Computed values

HISS run on oxygen vacancy (V_O) in amorphous indium aluminum zinc oxide with In:Al:Zn = 3:1:2, Fermi energy at E_C, chemical potential set by ½O2 (remark: a learned potential made the glass; not checked against measurements) finished: standard deviation of the defect formation energy across sites (q = +2) = 0.73 eV